PBEsol predicts that CaNbO3 [Pnma] has a magnetic moment per atom of 0.00 μ_B/atom. HSE06 predicts that MgB<sub>2</sub>C<sub>2</sub> [Pnnm, no. 58] has a calculated minimum direct band gap of 2.62 eV. HSE06 predicts that Ru<sub>2</sub>Y<sub>3</sub>La<sub>2</sub> [C2/c, no. 15] has a crystallographic density D<sub>x</sub> of 6.40 g cm⁻³ and an energy relative to competing phases of -15 meV per atom. HSE06+D3 predicts that Ge<sub>2</sub>Se<sub>3</sub> [R-3m, no. 166] has a mean atomic volume of 20.9 Å3/atom. r²SCAN gives a H<sub>i</sub> center in PtBaSi<sub>2</sub> [Pmmn, no. 59] an interstitial hydrogen binding energy of 0.30 eV, a relaxation volume of one H interstitial of 1.5 Å^3 and a change in total magnetic moment of the cell on adding one H atom of 0.00 μ_B. the study of adsorption in HSE06+D4 (starting from r²SCAN's structures) predicts that Ti<sub>2</sub>HfC<sub>3</sub>(010) [Immm, no. 71] has a ΔE<sub>ads</sub> of H (HSE06-D4) of -0.94 eV. r²SCAN, against HSE06's band edges gives a H<sub>i</sub> center in CdHgSeS [R3m, no. 160] a ΔE<sub>form</sub>(H_i, q = +1) at the VBM of 0.33 eV. revTPSS gives Y<sub>5</sub>Ge<sub>4</sub> [Pnma, no. 62] a magnetic moment per atom of 0.00 μ_B/atom. r²SCAN gives Sn<sub>4</sub>Ti<sub>6</sub>Hf [R-3m, no. 166] a mean atomic volume of 19.4 Å3/atom. QSGW with the vertex gives magnesium boron nitride [P4/mmm, no. 123] an E<sub>g</sub> (QSGW with vertex corrections) of 2.32 eV and a smallest direct gap in vertex-corrected quasiparticle self-consistent GW of 2.55 eV. r²SCAN predicts that Fe<sub>9</sub>Sc<sub>2</sub>Ho [R-3m, no. 166] (remark: 4f moments left out) has a maximum atomic magnetic moment μ<sub>max</sub> of 2.64 μ_B, a magnetization of 1.26 T, a magnitude of the spin polarisation P at the Fermi energy of 41 % and a FM stabilisation energy against the most favourable competing order of 96 meV per magnetic atom. r²SCAN+rVV10 gives Zr<sub>3</sub>Y<sub>2</sub>Si<sub>4</sub>(101) [P4<sub>1</sub>2<sub>1</sub>2, no. 92] a surface energy per unit area of 1.91 J/m2. HSE06+D3 predicts that molybdenum disulfide [P6<sub>3</sub>/mmc, no. 194] has a calculated minimum direct band gap of 2.27 eV, a calculated E<sub>g</sub> (with SOC) of 1.22 eV, a crystallographic density D<sub>x</sub> of 5.33 g cm⁻³ and an energy relative to competing phases of -258 meV per atom. When it is measured, the density is 4.92 g/cm³ (molybdenite). r²SCAN+rVV10 gives ZnHg<sub>2</sub>Te<sub>3</sub>(010) [Cc, no. 9] a surface energy per unit area of 0.30 J/m2. r²SCAN+rVV10 gives ZrUC<sub>2</sub> [R-3m, no. 166] a heat of formation of -0.64 eV/atom. r²SCAN+rVV10 gives ZrCoSi [Pnma] a γ (most stable face and termination) of 2.20 J/m2. r²SCAN predicts that Al<sub>2</sub>Ag<sub>10</sub>Ca [Fmmm, no. 69] has a K<sub>0</sub> of 90 GPa. r²SCAN gives Bi<sub>4</sub>CaO<sub>9</sub> [Cmc2<sub>1</sub>, no. 36] a heat of formation of -1.44 eV/atom. r²SCAN gives HfNiAu [I4mm] a mean atomic volume of 16.1 Å3/atom. self-consistent phonons (a learned potential corrected by r²SCAN, on DFT's structure as the potential relaxed it when warm) predicts that GaCu<sub>2</sub>Ca<sub>2</sub> [Immm, no. 71] (temperature: 300) has a lowest static phonon frequency in the supercell at 300 K (SCPH, r2SCAN-corrected potential) of 35 cm^-1, a lowest static phonon frequency among unit-cell-doubling modes at 300 K from SCPH using an r²SCAN-corrected interatomic potential of 62 cm^-1, a static-limit frequency of the softest q = 0 optical phonon at 300 K from SCPH with a machine-learned force field corrected to r²SCAN of 101 cm^-1, an anharmonicity score σ^A with quantum zero-point fluctuations at 300 K from SCPH using an r2SCAN-corrected machine-learned potential of 0.27, a SCPH atomic volume at 300 K using an r2SCAN-corrected potential of 20.85 Å3/atom and a SCPH lattice vibrational free energy at 300 K (r2SCAN-corrected machine-learned force field) of -35.2 meV per atom. HSE06 with spin-orbit coupling where it matters, at 300 K gives AlZn<sub>2</sub>CuSe<sub>4</sub> [I-42m, no. 121] a HSE06 hole DOS mass of 0.75 m_0. r²SCAN predicts that Cu<sub>2</sub>Ca<sub>2</sub>Si [C2/c, no. 15] has a heat of formation of -0.33 eV/atom. r²SCAN predicts that Ti<sub>8</sub>O<sub>13</sub> [R-3, no. 148] has a crystallographic density D<sub>x</sub> of 4.08 g cm⁻³, an energy relative to competing phases of 28 meV per atom and a cohesive energy (E<sub>coh</sub>) of 6.72 eV/atom. r²SCAN predicts that Ag3B5O9 [P212121] has a shear modulus G of 47 GPa and an E-modulus of 119 GPa. r²SCANh gives Rb3BiSe3 [P213] a calculated band-gap energy of 2.99 eV. an independent-particle absorption spectrum (r²SCAN+rVV10, shifted to HSE06's gap) gives GaHg<sub>2</sub>AgTe<sub>4</sub> [I-42m, no. 121] (gap: HSE06, wavelength: 589, thickness: 500) a calculated offset of the absorption edge above E<sub>g</sub> of 0.06 eV, a refractive index at 589 nm of 3.96 and a birefringence value (Δn) at λ = 589 nm of 0.033. HSE06 gives In<sub>2</sub>MgCu<sub>2</sub>S<sub>5</sub> [Cm, no. 8] a heat of formation of -0.81 eV/atom. r²SCAN gives Ti3NbIr2 [Cmmm] a K<sub>0</sub> of 208 GPa. HSE06 predicts that AlCdSbTe [Pca2<sub>1</sub>, no. 29] has a calculated minimum direct band gap of 1.91 eV and a calculated E<sub>g</sub> (with SOC) of 1.69 eV. r²SCAN+rVV10 gives Ni3Sn-type InNi<sub>3</sub> a shear modulus G of 68 GPa and an E-modulus of 182 GPa. the study of a defect (r²SCAN+rVV10, against HSE06's band edges) predicts that a Na<sub>i</sub> center in HgAg<sub>2</sub>GeTeSe<sub>3</sub> [Cm, no. 8] has an energy of formation of the defect with the Fermi energy at the gap centre, in the growth limit that favours it of 0.68 eV and an energy to form the interstitial from its elemental reservoir at a mid-gap Fermi level of -1.42 eV. r²SCAN predicts that a B<sub>i</sub> center in Y<sub>5</sub>Gd<sub>3</sub>O<sub>12</sub> [P1, no. 1] has an interstitial boron binding energy of -3.31 eV, a relaxation volume of one B interstitial of 7.1 Å^3 and a change in total magnetic moment of the cell on adding one B atom of -1 μ_B.